DFT results

monoclinic CdIn2Te2Se2 (C2)
functional: DFT-HSE06
remark: without LO-TO splitting
highest-frequency Γ mode without LO–TO splitting: 201 cm-1

trigonal Ta2WMo2C5 (P3m1)
functional: DFT-HSE06
computed energy gap: 0.00 eV